Computed values

| crystal | space group | functional | plasma frequency [eV] | rms Fermi velocity [×10⁵ m/s] | resistivity times mean free path [×10⁻¹⁶ Ω m²] | lowest plasma frequency [eV] | highest plasma frequency [eV] | resistivity times mean free path along best axis [×10⁻¹⁶ Ω m²] |
|---|---|---|---|---|---|---|---|---|
| U2Ti3Si4 | P21/c | r²SCAN | 1.52 | 1.40 | 32.2 | 1.33 | 1.67 | 28.6 |
| Zr2Ti2In | I4/mmm | r²SCAN | 3.71 | 3.19 | 13.1 | 3.36 | 3.87 | 10.9 |
| La6PtGa2 | P-62m | r²SCAN | 1.72 | 2.30 | 42.9 | 1.70 | 1.73 | 41.2 |
| La2Pt3AgZn4 | P-4m2 | r²SCAN | 4.22 | 4.96 | 14.4 | 3.39 | 4.58 | 12.0 |
| Te3Se | C2/m | r2SCAN+rVV10 | 9.01 | 13.3 | 8.41 | 6.11 | 10.22 | 6.89 |
| La5In3O | I4/mcm | r²SCAN | 1.33 | 2.08 | 65.1 | 1.23 | 1.37 | 59.7 |
| Y2Rh2Cu | Immm | r²SCAN | 4.08 | 4.80 | 15.0 | 3.66 | 4.49 | 11.3 |
| NbPd8Cu2 | C2/m | r²SCAN | 3.18 | 3.77 | 20.7 | 2.80 | 3.70 | 17.1 |
| SrMg5Si3 | Cmcm | r²SCAN | 0.62 | 2.87 | 388 | 0.47 | 0.78 | 257 |
| PdAg2Zn5 | I4/mmm | r²SCAN | 8.08 | 11.8 | 9.24 | 7.37 | 8.41 | 8.73 |
| AgZn2GaAl | P21/m | r²SCAN | 6.27 | 9.95 | 13.1 | 5.76 | 6.72 | 11.7 |
| Au14GaGe | Amm2 | r²SCAN | 5.78 | 9.09 | 14.1 | 5.61 | 6.01 | 12.8 |